Relaxed structures from a DFT study of In on Hf's site near the interface of amorphous HfO2 on amorphous InGa3Zn2O8

They can include metastable forms and reference structures, such as a clean host or a free molecule. Learned potentials proposed many of the starting structures, and made any amorphous part.

A periodic cell (Ga30Hf39In11O160Zn20, charge +1), relaxed in r2SCAN:
260
Lattice="11 0 0 0 11 0 0 0 25.96" pbc="T T T"
Ga 0.83 4.803 0.154
O 0.572 1.264 0.395
Ga 1.778 9.281 0.548
O 4.47 5.703 0.731
O 0.597 7.882 0.682
O 4.278 10.949 0.666
O 10.191 5.775 0.892
O 3.443 8.425 0.918
Zn 4.721 1.863 0.992
In 9.693 2.399 1.082
O 7.611 9.911 1.339
O 7.179 5.838 1.631
Zn 7.224 0.817 1.728
O 1.774 5.444 1.667
Zn 7.055 7.925 1.802
In 9.712 9.798 1.842
O 0.956 10.269 1.922
Zn 5.68 4.556 2.036
Ga 1.351 1.236 2.132
O 6.173 2.593 2.136
Ga 4.471 9.741 2.11
O 3.107 1.977 2.174
Ga 0.449 6.729 2.221
O 9.05 7.761 2.318
O 0.539 2.977 2.386
O 9.279 0.827 2.478
O 8.836 3.668 2.543
Ga 8.855 5.544 2.51
In 3.412 6.726 2.464
Zn 2.599 3.799 2.685
O 5.203 8.038 2.856
O 5.723 0.03 3.012
O 1.641 7.809 3.127
O 4.214 4.872 3.362
O 10.541 5.746 3.521
O 3.283 10.129 3.464
Zn 7.493 2.829 3.627
Zn 4.005 0.975 3.709
Ga 1.445 9.611 3.728
Ga 0.147 4.035 3.878
O 1.136 0.71 4.049
O 10.262 9.621 4.006
O 8.109 6.031 4.244
In 10.05 0.782 4.503
In 9.038 7.911 4.481
Ga 6.721 10.625 4.485
O 1.877 4.248 4.554
Ga 5.425 7.847 4.708
O 7.079 8.857 4.685
O 7.99 0.962 4.939
O 3.443 6.878 4.866
O 10.222 2.949 5.04
O 6.574 3.532 5.113
Ga 3.449 5.022 5.156
O 3.653 1.949 5.269
Ga 7.191 5.167 5.544
O 1.592 9.284 5.589
O 5.87 6.412 5.73
O 5.853 0.23 5.992
In 1.873 1.214 6.011
Ga 2.742 8.004 6.128
Zn 5.034 2.871 6.183
O 4.557 8.674 6.337
O 9.72 7.874 6.447
O 10.797 0.315 6.549
Zn 10.983 9.307 6.672
Ga 7.441 1.107 6.77
Ga 10.436 3.39 6.806
O 4.052 4.511 6.844
Ga 4.724 10.36 7.118
O 1.04 2.627 7.32
O 10.534 5.132 7.319
O 7.936 5.18 7.26
Zn 5.66 7.235 7.416
O 3.015 10.997 7.386
O 6.303 2.32 7.588
O 9.077 2.31 7.575
Ga 9.12 6.598 7.624
O 2.034 7.419 7.722
O 8.305 10.758 7.792
Ga 9.926 0.629 8.21
O 7.402 7.639 8.248
Zn 0.933 5.873 8.292
O 5.765 10.386 8.62
In 7.694 3.609 8.681
O 0.382 9.829 8.656
Ga 4.223 4.677 8.775
O 4.552 6.658 8.891
Ga 7.445 9.421 8.858
Ga 2.188 10.341 8.899
Zn 1.78 2.675 9.013
Zn 5.48 1.526 9.183
O 3.778 2.888 9.163
O 10.207 6.905 9.214
Ga 2.854 7.394 9.456
O 6.026 4.634 9.604
O 2.377 5.478 9.627
O 3.453 9.181 9.582
O 1.959 0.791 9.962
O 9.92 1.03 10.044
Ga 10.721 8.7 10.011
O 7.176 2.077 10.117
O 8.952 9.344 10.128
In 6.34 6.66 10.193
O 8.883 4.173 10.455
O 6.437 8.851 10.499
O 1.334 7.844 10.612
Ga 9.568 5.887 10.686
Ga 4.864 9.896 10.67
O 4.853 0.717 10.785
O 1.177 3.165 10.773
Ga 8.323 0.965 11.021
Zn 0.506 0.472 11.138
In 3.332 2.024 11.192
O 8.163 6.873 11.203
Ga 1.878 4.828 11.434
Zn 7.228 3.514 11.567
O 3.574 4.043 11.748
O 10.974 5.323 11.722
Ga 7.968 8.828 11.686
O 5.094 6.715 11.876
O 0.095 9.637 11.851
In 10.302 3.17 12.011
O 7.737 10.714 12.231
O 4.514 9.384 12.389
O 8.375 2.146 12.52
Ga 1.153 8.089 12.496
Ga 4.774 5.099 12.556
O 0.008 1.337 12.819
O 2.114 6.352 12.846
O 2.849 0.956 12.91
O 6.316 4.221 13.037
Zn 5.703 8.094 13.196
O 1.276 3.747 13.362
O 10.609 7.444 13.411
O 7.604 8.284 13.38
Zn 10.367 10.451 13.441
Zn 3.486 10.249 13.648
O 9.721 4.211 13.883
Hf 0.277 5.565 13.884
Hf 7.467 0.856 14.087
Hf 1.616 1.948 14.088
O 2.119 8.659 14.066
O 4.341 5.31 14.405
Zn 8.948 7.548 14.531
O 5.807 2.081 14.718
Hf 3.189 6.979 14.728
O 8.958 10.728 14.75
O 4.918 8.017 14.984
O 0.567 10.84 14.982
Hf 5.746 4.046 15.086
O 6.14 10.67 15.259
O 8.535 2.195 15.374
O 3.17 2.54 15.416
O 1.675 5.695 15.392
O 3.307 10.648 15.536
O 10.064 6.019 15.62
O 0.576 2.166 15.82
Hf 9.193 4.132 15.786
O 7.371 5.017 15.848
Hf 10.018 0.903 16.106
Hf 4.64 1.042 16.11
O 7.893 7.963 16.119
Hf 1.548 9.533 16.149
Hf 6.14 8.962 16.427
O 2.672 7.738 16.608
O 10.984 8.154 16.662
O 5.319 3.993 17.037
O 10.921 4.126 16.985
Hf 1.986 3.112 17.069
Hf 0.683 6.282 17.083
O 10.187 10.418 17.413
O 5.972 1.257 17.629
O 5.402 7.274 17.569
Hf 9.126 8.568 17.675
O 3.522 1.9 17.843
Hf 6.724 5.785 17.826
O 9.59 1.781 17.933
O 4.928 9.781 17.943
O 7.523 9.808 17.904
O 2.129 10.182 17.894
O 2.165 4.909 18.019
O 8.286 4.211 18.148
Hf 3.607 8.182 18.461
O 1.136 2.082 18.582
O 8.227 6.927 18.598
Hf 5.304 2.889 18.817
Hf 10.407 3.477 18.894
O 10.78 5.701 18.875
O 1.561 7.593 18.966
Hf 9.95 0.24 19.303
Hf 2.655 0.594 19.313
Hf 6.368 10.975 19.264
O 5.908 4.92 19.384
O 10.084 8.889 19.467
O 8.601 4.325 19.592
O 3.745 6.57 19.717
O 6.891 2.165 19.849
Hf 1.729 5.698 19.946
O 4.613 0.945 19.991
O 3.178 9.5 20.107
O 0.751 10.933 20.18
O 8.237 10.87 20.264
O 4.153 3.432 20.417
O 0.729 3.916 20.425
In 9.432 6.371 20.355
O 9.868 2.041 20.479
Hf 0.912 8.856 20.532
O 6.104 9.637 20.903
Hf 4.677 5.298 21.14
O 2.386 1.611 21.163
O 0.391 6.868 21.243
Hf 7.738 3.214 21.382
O 8.195 7.551 21.482
Hf 0.556 2.198 21.578
O 2.616 5.577 21.752
Hf 8.094 9.534 21.832
O 9.188 4.846 21.926
O 6.607 4.875 21.903
Hf 4.319 9.059 21.871
O 10.288 9.517 21.927
Hf 4.223 2.015 22.019
O 5.218 7.147 22.034
O 2.256 8.464 22.162
O 6.251 2.164 22.5
O 4.241 10.956 22.53
O 4.224 3.96 22.894
Hf 7.04 6.649 22.895
O 8.695 2.575 23.078
Hf 1.616 6.763 23.067
O 0.439 0.859 23.245
O 0.501 3.379 23.165
O 7.095 8.659 23.48
O 8.646 10.635 23.521
Hf 9.635 4.288 23.823
Hf 10.641 10.107 23.776
O 0.259 8.156 23.938
O 3.166 1.685 24.033
O 4.25 8.893 24.027
O 8.604 6.284 24.344
Hf 7.087 2.131 24.439
O 3.092 6.336 24.397
O 0.293 5.726 24.45
O 5.779 5.91 24.479
Hf 3.9 10.829 24.573
O 6.035 0.257 24.679
Hf 1.258 2.118 24.691
Hf 4.106 4.437 24.794
O 1.891 10.252 24.965
O 8.025 3.836 25.095
Hf 7.445 9.902 25.165
Hf 10.136 7.277 25.345
O 5.383 2.971 25.413
Hf 4.598 7.419 25.377
O 10.653 3.43 25.509
O 2.307 3.773 25.486
O 9.539 9.294 25.542
Zn 7.239 5.432 25.739
O 8.177 1.174 25.902
O 6.323 8.267 25.935

A periodic cell (Ga30Hf39In11O160Zn20, charge -1), relaxed in r2SCAN:
260
Lattice="11 0 0 0 11 0 0 0 25.96" pbc="T T T"
Ga 0.872 4.882 0.174
O 0.694 1.277 0.354
O 5.781 8.831 0.353
Ga 1.72 9.287 0.461
O 4.128 0.051 0.636
O 0.526 7.898 0.638
O 4.464 5.705 0.717
O 10.119 5.742 0.82
O 3.293 8.367 0.893
Zn 4.758 1.876 0.997
In 9.738 2.409 1.112
O 7.826 9.801 1.379
Zn 7.165 7.893 1.586
Zn 7.338 0.738 1.704
O 1.728 5.487 1.712
O 7.193 5.88 1.74
Ga 4.619 9.645 1.865
In 9.874 9.782 1.856
O 1.024 10.284 1.911
Zn 5.671 4.612 2.046
Ga 1.432 1.234 2.099
O 6.143 2.658 2.134
O 3.145 2.025 2.188
Ga 0.299 6.834 2.24
O 0.55 2.927 2.378
O 9.423 7.705 2.434
O 9.345 0.82 2.466
In 3.334 6.766 2.502
O 8.829 3.639 2.562
Ga 8.884 5.504 2.563
Zn 2.622 3.83 2.663
O 5.844 0.008 2.875
O 5.145 7.95 2.865
O 1.57 7.838 3.153
O 3.432 10.083 3.323
O 4.193 4.899 3.364
O 10.584 5.639 3.512
Zn 4.072 0.912 3.621
Zn 7.455 2.797 3.598
Ga 1.618 9.644 3.699
Ga 0.199 3.975 3.877
O 1.217 0.682 4.033
O 10.236 9.686 4.1
O 8.179 6.044 4.302
Ga 6.763 10.607 4.405
In 10.091 0.789 4.492
In 9.064 7.947 4.51
O 1.917 4.102 4.588
Ga 5.45 7.841 4.663
O 7.095 8.84 4.651
O 8.002 0.965 4.901
O 3.335 6.816 4.899
O 10.259 2.907 5.042
O 6.595 3.538 5.107
O 3.75 1.85 5.226
Ga 3.442 4.989 5.159
Ga 7.195 5.176 5.536
O 1.671 9.327 5.575
O 5.836 6.391 5.693
O 5.886 0.163 5.931
In 1.929 1.254 5.976
Zn 5.06 2.857 6.142
Ga 2.731 7.979 6.143
O 4.556 8.646 6.31
O 9.756 7.879 6.47
O 10.841 0.344 6.556
Zn 0.004 9.346 6.579
Ga 7.438 1.061 6.725
Ga 10.463 3.365 6.803
O 4.063 4.463 6.84
Ga 4.728 10.345 7.066
O 1.1 2.66 7.293
O 10.532 5.113 7.306
O 7.924 5.182 7.263
O 3.04 0.018 7.386
Zn 5.642 7.217 7.384
O 6.312 2.276 7.552
O 9.1 2.297 7.569
Ga 9.128 6.587 7.611
O 2.013 7.415 7.735
O 8.317 10.729 7.75
Ga 9.929 0.601 8.196
O 7.386 7.631 8.214
Zn 0.925 5.853 8.293
In 7.695 3.576 8.645
O 0.38 9.815 8.638
O 5.766 10.383 8.576
Ga 4.215 4.64 8.766
Ga 7.434 9.408 8.827
O 4.541 6.628 8.865
Ga 2.187 10.323 8.868
Zn 1.774 2.639 9.013
Zn 5.461 1.498 9.156
O 3.778 2.851 9.163
O 10.203 6.885 9.205
Ga 2.845 7.369 9.459
O 6.023 4.602 9.579
O 2.367 5.454 9.62
O 3.452 9.158 9.554
O 1.953 0.756 9.959
O 9.901 0.99 10.026
Ga 10.717 8.681 9.987
O 7.169 2.037 10.073
O 8.942 9.318 10.102
In 6.327 6.635 10.161
O 8.868 4.151 10.427
O 6.417 8.837 10.468
O 1.326 7.84 10.608
Ga 9.556 5.863 10.672
Ga 4.844 9.875 10.658
O 4.841 0.694 10.775
O 1.138 3.132 10.75
Ga 8.308 0.94 11.012
Zn 0.483 0.445 11.119
In 3.312 1.99 11.204
O 8.146 6.854 11.165
Ga 1.844 4.782 11.432
Zn 7.196 3.486 11.505
O 3.551 4.017 11.716
O 10.97 5.319 11.696
Ga 7.95 8.815 11.66
O 5.062 6.691 11.832
O 0.075 9.612 11.869
In 10.251 3.17 12.033
O 7.717 10.686 12.213
O 4.469 9.361 12.368
O 8.324 2.126 12.497
Ga 4.736 5.082 12.533
Ga 1.127 8.055 12.502
O 10.957 1.31 12.779
O 2.111 6.342 12.838
O 2.799 0.946 12.924
O 6.279 4.188 12.96
Zn 5.67 8.067 13.16
O 1.275 3.727 13.306
O 7.569 8.242 13.338
O 10.579 7.394 13.405
Zn 10.38 10.46 13.463
Zn 3.461 10.234 13.645
O 9.699 4.217 13.849
Hf 0.258 5.517 13.891
Hf 7.419 0.842 14.089
Hf 1.526 1.928 14.098
O 2.082 8.646 14.078
O 4.35 5.281 14.391
Zn 8.916 7.463 14.472
O 5.713 2.075 14.686
Hf 3.178 6.948 14.719
O 8.955 10.733 14.735
O 4.912 7.993 14.949
Hf 5.827 4.067 15.029
O 0.615 10.944 15.021
O 6.126 10.655 15.24
O 8.415 2.179 15.364
O 1.689 5.648 15.376
O 2.966 2.413 15.502
O 3.343 10.584 15.542
O 7.403 5.1 15.641
O 0.276 2.369 15.679
O 10.12 5.941 15.656
Hf 9.214 4.083 15.887
Hf 9.949 0.933 16.109
Hf 4.604 1.041 16.103
O 7.957 7.985 16.05
Hf 1.549 9.527 16.159
Hf 6.168 8.906 16.396
O 2.692 7.7 16.595
O 0.026 8.132 16.622
O 5.443 3.973 17.009
Hf 0.73 6.243 17.092
Hf 1.824 3.038 17.152
O 10.974 4.123 17.165
O 10.294 10.426 17.401
O 5.476 7.206 17.507
O 5.97 1.233 17.594
Hf 9.174 8.59 17.605
O 8.462 4.308 17.819
Hf 6.851 5.663 17.781
O 7.572 9.831 17.803
O 9.517 1.814 17.921
O 3.542 1.94 17.887
O 2.233 10.078 17.895
O 2.226 4.866 18.01
O 5.001 9.715 17.95
Hf 3.681 8.112 18.428
O 1.099 1.735 18.469
O 8.222 6.983 18.52
Hf 5.321 2.862 18.788
O 10.791 5.777 18.887
Hf 10.047 3.652 18.998
O 1.646 7.549 18.977
Hf 6.435 10.948 19.209
Hf 10.09 0.319 19.254
Hf 2.721 0.524 19.294
O 6.105 4.815 19.424
O 10.156 8.731 19.421
O 3.832 6.479 19.667
O 6.958 2.148 19.799
Hf 1.76 5.646 19.926
O 4.681 0.937 19.971
O 3.268 9.441 20.096
In 9.458 6.652 20.243
O 0.843 10.847 20.186
O 8.344 10.829 20.155
O 0.791 3.861 20.274
O 9.925 2.018 20.449
O 4.253 3.436 20.446
Hf 0.972 8.816 20.527
O 9.006 4.551 20.562
O 6.162 9.686 20.877
O 2.432 1.616 21.112
Hf 4.723 5.323 21.159
Hf 7.593 3.291 21.326
O 0.409 6.819 21.268
Hf 0.61 2.249 21.514
O 8.177 7.633 21.483
O 2.654 5.585 21.736
Hf 8.138 9.622 21.817
Hf 4.372 9.075 21.851
O 10.302 9.543 21.876
Hf 4.245 2.022 22.027
O 6.664 4.961 22.006
O 5.235 7.177 21.998
O 2.279 8.465 22.155
O 4.309 10.973 22.516
O 6.245 2.146 22.551
O 4.269 4.004 22.919
O 8.675 2.825 22.983
Hf 7.062 6.767 22.965
O 0.512 3.446 23.104
Hf 1.603 6.768 23.065
O 0.467 0.934 23.209
O 7.019 8.763 23.466
O 8.69 10.66 23.521
O 8.904 6.069 23.72
Hf 10.746 10.129 23.75
O 0.22 8.143 23.864
O 3.214 1.687 24.005
Hf 9.722 4.248 23.974
O 4.241 8.892 23.994
O 3.117 6.362 24.391
Hf 7.082 2.167 24.484
O 0.369 5.735 24.5
O 5.871 6.066 24.568
Hf 3.984 10.828 24.567
Hf 1.326 2.138 24.66
O 6.122 0.261 24.759
Hf 4.134 4.492 24.828
O 1.884 10.234 24.863
O 8.083 3.888 25.209
Hf 7.594 9.806 25.197
Hf 10.037 7.31 25.304
O 5.418 2.994 25.391
Hf 4.554 7.472 25.404
O 10.728 3.422 25.538
O 2.349 3.805 25.483
O 9.778 9.551 25.531
O 8.059 7.604 25.649
Zn 7.407 5.593 25.786
O 8.22 1.236 25.939

A periodic cell (Ga30Hf39In11O160Zn20, charge -1), relaxed in r2SCAN:
260
Lattice="11 0 0 0 11 0 0 0 25.96" pbc="T T T"
Ga 0.868 4.84 0.146
O 6.142 8.464 0.064
O 0.651 1.32 0.4
Ga 1.776 9.361 0.541
O 4.252 10.987 0.675
O 4.478 5.732 0.757
O 0.442 8.096 0.841
O 10.241 5.822 0.92
O 3.39 8.439 0.922
Zn 4.771 1.875 0.993
In 9.767 2.435 1.114
O 7.719 9.929 1.298
Zn 7.299 0.82 1.684
O 1.798 5.5 1.655
O 7.16 5.844 1.696
Zn 7.064 7.954 1.753
In 9.799 9.783 1.801
Zn 5.679 4.566 2.043
O 1.057 10.359 1.958
Ga 1.419 1.275 2.141
O 6.21 2.616 2.142
Ga 4.494 9.744 2.073
O 3.163 2.021 2.196
Ga 0.48 6.767 2.245
O 9.001 7.751 2.35
O 0.592 3.013 2.401
O 9.347 0.837 2.472
Ga 8.874 5.615 2.521
In 3.442 6.748 2.468
O 8.908 3.724 2.567
Zn 2.607 3.834 2.696
O 5.21 8.054 2.861
O 5.78 0.036 2.957
O 1.688 7.83 3.155
O 4.219 4.882 3.382
O 10.576 5.794 3.548
O 3.358 10.138 3.49
Zn 7.535 2.867 3.603
Zn 4.064 0.987 3.703
Ga 1.512 9.638 3.734
Ga 0.136 4.064 3.881
O 10.302 9.619 3.978
O 1.176 0.739 4.078
O 8.164 6.033 4.294
Ga 6.744 10.631 4.448
In 10.081 0.774 4.494
In 9.047 7.938 4.488
O 1.871 4.262 4.571
Ga 5.432 7.862 4.71
O 7.085 8.867 4.702
O 8.015 0.95 4.929
O 3.45 6.879 4.885
O 10.228 2.952 5.033
O 6.608 3.534 5.106
Ga 3.445 5.029 5.165
O 3.681 1.968 5.258
Ga 7.203 5.174 5.55
O 1.611 9.297 5.598
O 5.875 6.415 5.719
O 5.848 0.232 5.946
In 1.9 1.246 6.012
Ga 2.745 8.002 6.138
Zn 5.055 2.895 6.166
O 4.562 8.674 6.344
O 9.724 7.892 6.456
O 10.805 0.318 6.554
Ga 7.43 1.096 6.745
Zn 0.002 9.31 6.681
Ga 10.436 3.395 6.798
O 4.059 4.513 6.846
Ga 4.731 10.37 7.094
O 1.051 2.652 7.306
O 10.527 5.14 7.3
O 7.927 5.186 7.274
O 3.023 0.008 7.384
Zn 5.647 7.219 7.414
O 6.299 2.309 7.567
O 9.077 2.314 7.559
Ga 9.108 6.611 7.623
O 2.026 7.416 7.724
O 8.295 10.747 7.762
Ga 9.902 0.63 8.191
O 7.39 7.643 8.23
Zn 0.919 5.867 8.297
O 5.768 10.408 8.594
In 7.681 3.597 8.666
O 0.389 9.802 8.656
Ga 4.194 4.657 8.783
Ga 7.426 9.42 8.847
O 4.536 6.646 8.884
Ga 2.19 10.324 8.888
Zn 1.766 2.654 9.013
Zn 5.452 1.516 9.171
O 3.765 2.858 9.153
O 10.196 6.9 9.21
Ga 2.842 7.379 9.465
O 6.004 4.616 9.585
O 2.365 5.455 9.611
O 3.455 9.169 9.571
O 1.944 0.769 9.952
O 9.891 0.997 10.018
Ga 10.71 8.688 10.018
O 7.163 2.044 10.074
O 8.93 9.327 10.115
In 6.31 6.638 10.193
O 8.857 4.163 10.431
O 6.4 8.839 10.48
O 1.33 7.833 10.613
O 1.13 3.138 10.746
Ga 9.549 5.873 10.68
Ga 4.836 9.885 10.697
O 4.827 0.706 10.783
Ga 8.298 0.938 11.01
Zn 0.477 0.449 11.112
In 3.296 1.997 11.212
O 8.138 6.862 11.174
Ga 1.834 4.786 11.437
Zn 7.188 3.481 11.524
O 3.544 4.027 11.704
O 10.969 5.328 11.687
Ga 7.935 8.816 11.676
O 5.041 6.704 11.852
O 0.069 9.602 11.852
In 10.244 3.169 12.024
O 7.685 10.684 12.2
O 4.466 9.38 12.405
O 8.312 2.118 12.491
Ga 1.121 8.04 12.511
Ga 4.71 5.092 12.551
O 10.935 1.304 12.761
O 2.102 6.331 12.844
O 2.774 0.925 12.911
O 6.254 4.191 12.957
Zn 5.659 8.073 13.186
O 1.262 3.715 13.299
O 10.565 7.387 13.407
O 7.562 8.241 13.358
Zn 10.367 10.445 13.445
Zn 3.414 10.215 13.683
O 9.682 4.219 13.814
Hf 0.253 5.507 13.893
Hf 7.391 0.828 14.082
Hf 1.509 1.906 14.091
O 2.055 8.633 14.089
O 4.333 5.283 14.403
Zn 8.9 7.431 14.491
O 5.688 2.061 14.673
Hf 3.159 6.955 14.748
O 8.932 10.705 14.706
Hf 5.808 4.056 15.032
O 4.903 7.987 14.971
O 0.617 10.938 14.975
O 6.108 10.639 15.238
O 8.393 2.155 15.336
O 1.679 5.636 15.387
O 2.947 2.399 15.489
O 7.398 5.08 15.615
O 10.108 5.905 15.646
O 3.29 10.578 15.576
O 0.242 2.359 15.655
Hf 9.2 4.048 15.854
Hf 9.938 0.897 16.073
Hf 4.588 1.015 16.097
O 7.949 7.911 16.092
Hf 1.459 9.525 16.217
Hf 6.178 8.888 16.405
O 2.672 7.713 16.608
O 10.997 8.059 16.647
O 5.428 3.976 17.001
Hf 1.819 3.014 17.139
Hf 0.699 6.186 17.115
O 10.973 4.1 17.154
O 10.41 10.374 17.303
O 5.498 7.201 17.526
O 5.961 1.233 17.576
Hf 9.176 8.519 17.656
O 8.459 4.248 17.764
Hf 6.896 5.662 17.784
O 7.613 9.819 17.792
O 9.493 1.719 17.889
O 3.534 1.924 17.878
O 5.01 9.715 17.937
O 2.214 10.041 17.937
O 2.216 4.831 18.023
O 1.089 1.709 18.45
Hf 3.682 8.106 18.429
O 8.287 6.929 18.596
Hf 5.309 2.869 18.77
O 10.775 5.753 18.931
Hf 10.045 3.543 18.956
O 1.641 7.522 18.986
Hf 10.122 0.207 19.215
Hf 6.446 10.965 19.187
Hf 2.732 0.506 19.297
O 6.111 4.813 19.401
O 10.196 8.904 19.402
O 3.829 6.473 19.66
O 6.932 2.127 19.783
Hf 1.746 5.61 19.93
O 4.674 0.93 19.965
O 3.287 9.418 20.104
O 8.337 10.831 20.131
O 0.865 10.855 20.246
O 0.763 3.825 20.294
O 9.967 1.917 20.394
O 4.264 3.439 20.439
O 8.935 4.392 20.411
In 9.432 6.452 20.451
Hf 0.99 8.802 20.508
O 6.137 9.72 20.855
O 2.445 1.609 21.096
Hf 4.731 5.347 21.155
Hf 7.541 3.271 21.314
O 0.416 6.841 21.267
O 8.081 7.677 21.379
Hf 0.607 2.17 21.484
O 2.648 5.584 21.739
Hf 8.085 9.622 21.773
Hf 4.403 9.049 21.866
O 10.28 9.479 21.91
Hf 4.24 2.011 22.007
O 6.613 4.928 21.992
O 5.268 7.173 22.02
O 2.301 8.453 22.159
O 4.295 10.963 22.538
O 6.221 2.12 22.553
O 9.059 5.734 22.766
O 8.686 2.713 22.916
O 4.231 3.966 22.902
Hf 7.205 6.713 22.997
O 0.531 3.391 23.088
Hf 1.617 6.78 23.054
O 0.459 0.892 23.225
O 7 8.78 23.405
O 8.657 10.699 23.489
Hf 10.655 10.131 23.725
Hf 9.725 4.219 23.796
O 3.199 1.696 24.02
O 0.328 8.197 23.97
O 4.22 8.906 24.027
Hf 7.112 2.206 24.443
O 3.068 6.329 24.412
O 0.292 5.767 24.497
O 5.768 5.964 24.498
Hf 3.952 10.842 24.567
Hf 1.302 2.124 24.666
O 6.11 0.3 24.76
Hf 4.134 4.47 24.778
O 8.267 7.005 24.904
O 8.054 3.987 25.002
O 1.926 10.316 24.959
Hf 7.49 9.862 25.115
O 5.429 3.009 25.421
Hf 10.157 7.336 25.369
Hf 4.57 7.441 25.368
O 10.695 3.46 25.515
O 2.334 3.791 25.473
O 9.628 9.454 25.507
Zn 7.259 5.528 25.782
O 8.24 1.358 25.924
